DFT results

gaseous Y(NH2)(OiPr)2⁻, doublet, anion of: amidodiisopropoxoyttrium | ωB97X-D3(BJ) | net Hirshfeld charge on the Y atom: 0.21 e | Hirshfeld charge of the amido ligand: -0.37 e | Hirshfeld charge on each isopropoxo ligand: -0.42 e | Hirshfeld atomic spin population of yttrium: 0.92 | amido ligand spin population (Hirshfeld): 0.02 | Hirshfeld spin population on each isopropoxo ligand: 0.03